crystal & space group & system & functional & remark & result \\
\hline
hexagonal In$_{7}$Sn$_{3}$ & P6$_{3}$mc & Cd on the In site (6-fold site), 1 in 28 & hybrid DFT (HSE06) & - & DOS within ~0.4 eV of E$_{F}$ 0.462 states/eV per atom \\
Sc2FeAl4Ge2 & I4/mmm & (001) surface, 9.4 Å film & DFT (r2SCAN) & - & ⟨d$_{NN}$⟩ 2.581 angstrom; geometric slab thickness excluding atomic radii 6.607 angstrom; min. internuclear distance 2.376 angstrom \\
monoclinic ScHf$_{2}$Zn$_{9}$(100) surface & C2/m & 4.2 Å film & DFT (LDA) & doubtful: it includes the strain energy of another functional's geometry & surface energy per unit area 2.12 J/m^2 \\
NbPtGe & P-6m2 & - & SevenNet-l3i5 (machine-learned potential) & - & mean atomic volume 16.6 Å^3/atom \\
tetragonal Sr$_{3}$LaPd$_{4}$ & P4/mmm & Ag on the Pd site (8-fold site), 1 in 16 & DFT (PBEsol) & - & DOS within ~0.4 eV of E$_{F}$ 0.393 states/eV per atom \\
hexagonal TaMoRh$_{3}$Co$_{3}$ & P$\bar{6}$m2 & neutral missing Co atom, 24-atom cell & r2SCAN+rVV10 & - & DOS within ~0.4 eV of E$_{F}$ 0.690 states/eV per atom; spin polarization P close to the Fermi level -25.32 %; total spin magnetic moment of the cell 10.06 μ_B; maximum spin magnetic moment on a single atom 1.530 μ_B \\
orthorhombic TaNi$_{2}$Au & Fmmm & - & DFT (r2SCAN) & - & bulk modulus 228 GPa \\
Rb3Li2I5 & Immm & - & HISS & - & electron effective mass m* 0.31 mₑ \\
hexagonal NbSi$_{2}$(11$\bar{2}$0) surface & - & 6.4 Å film & r2SCAN+SOC & doubtful & DOS within ~0.2 eV of E$_{F}$ 0.420 states/eV per atom \\
tetragonal RbNaSe(100) surface & P4/nmm & 9.6 Å film & HSEsol & - & E$_{vac}$ − E$_{CBM}$ 1.60 eV \\
α-TeO$_{2}$(101) surface & P4$_{1}$2$_{1}$2 & 12.2 Å film & HISS & - & VBM depth below vacuum 7.27 eV \\
cubic CaPtSi & P2$_{1}$3 & Sn on the Si site, 1 in 16 & MACE-MPA-0 (machine-learned potential) & - & ΔE$_{sub}$ 0.94 eV \\